DFT results

Q: What does r²SCAN with HSE06 band edges give for substitutional Sb on the Sn site in SnPtCa2O6 (P21/c, No. 14)?
A: The unpaired electrons (charge +1) is 0.00, the unpaired electrons (charge 0) is 1 and the unpaired electrons (charge -1) is 0.00.

Q: What does r²SCAN with HSE06 band edges give for substitutional Li on the Cd site in ordered Mg0.5Cd0.5O (R-3m, No. 166)?
A: The unpaired electrons (charge +1) is 0.00, the unpaired electrons (charge 0) is 1 and the unpaired electrons (charge -1) is 0.00.

Q: What does r²SCAN with HSE06 band edges give for substitutional Ni on the Mg site in ordered Mg0.25Zn0.75S (P-43m, No. 215)?
A: The unpaired electrons (charge +1) is 3, the unpaired electrons (charge 0) is 2 and the unpaired electrons (charge -1) is 1.

Task: estimate the r²SCAN with HSE06 band edges result for substitutional W on the Ti site in anatase TiO2 (remark: further charges may be stable).
Answer: unpaired electrons (charge +2) 0.00 and unpaired electrons (charge +1) 1